Calculated properties

Task: estimate the r2SCAN result for ZnCeGeO in P4/nmm, No. 129.
Answer: ε2^inter(0.5 eV) 41, ε2^inter(0.75 eV) 59, ε2^inter(1 eV) 32, ε2^inter(1.25 eV) 25, ε2^inter(1.5 eV) 22 and ε2^inter(2 eV) 13

Task: estimate the r²SCAN+rVV10 result for CuTe in P-3m1, No. 164.
Answer: ε2^inter(3 eV) 1.6 and ε2^inter(5 eV) 8.8

Q: What does r2SCAN give for B2 ZnNi?
A: The ε2^inter(3 eV) is 5.4 and the ε2^inter(5 eV) is 7.6.

Task: estimate the r²SCAN+rVV10 result for CuCa2Sb2 in Cmc21, No. 36.
Answer: ε2^inter(0.5 eV) 24, ε2^inter(0.75 eV) 18, ε2^inter(1 eV) 9.3, ε2^inter(1.25 eV) 3.7, ε2^inter(1.5 eV) 3.2 and ε2^inter(2 eV) 3.0